Simulation summary

| Formula | Case | Method | Remark | Length of the reacting C–H bond in the transition-state structure [angstrom] | Length of the reacting H–Ru bond in the transition-state structure [angstrom] | Length of the reacting C–Ru bond in the transition-state structure [angstrom] |
|---|---|---|---|---|---|---|
| clean Ru(0001) | reaction Hf(MeCp)2Me(OMe) → C14H19HfO* + H* (by C-H scission; Hf(MeCp)2Me(OMe) = methoxo(methyl)bis(methylcyclopentadienyl)hafnium) at a full inhibitor layer of butanal (bound by butanal → C4H7O* + ½ H2; 3.8 per nm²), surface cell area 1.57 nm² | r²SCAN+rVV10 | the inhibitors move aside, over an unknown barrier | 1.84 | 1.71 | 2.44 |